First-principles data

Mg3Y3Pd2Au (space group P-62m)
functional: PET-MAD-S 1.6 (machine-learned potential)
volume: 22 Å³ per atom

SrAs2SeS3 (space group P1)
functional: MACE-MPA-0 (machine-learned potential)
volume: 29 Å³ per atom

ZnInGa (space group P4/nmm)
functional: r2SCAN+D3(BJ)-ATM
volume: 19 Å³ per atom

Pd4Te (space group Fdd2)
functional: GGA-PBEsol
volume: 16 Å³ per atom

CrLaF6 (space group Fm-3m)
functional: HSE
volume: 19 Å³ per atom

Ge3C5 (space group Cm)
functional: PET-OMAD-S+D3(BJ) (machine-learned potential)
volume: 10 Å³ per atom

NaCoCaBaN (space group Imma)
functional: r²SCAN
volume: 22 Å³ per atom

ZnLa2Ca (space group Immm)
functional: r²SCAN
volume: 32 Å³ per atom

Zn2HgS2Te (space group Imm2)
functional: r²SCAN
volume: 24 Å³ per atom

ordered AlP0.5Sb0.5 (space group R3m)
functional: HSE
volume: 25 Å³ per atom

AlSCl (space group P3m1)
functional: PET-MAD-S 1.6+D3(BJ) (machine-learned potential)
volume: 23 Å³ per atom

AlAg2ZnBa4 (space group Pmm2)
functional: GGA-PBEsol
volume: 34 Å³ per atom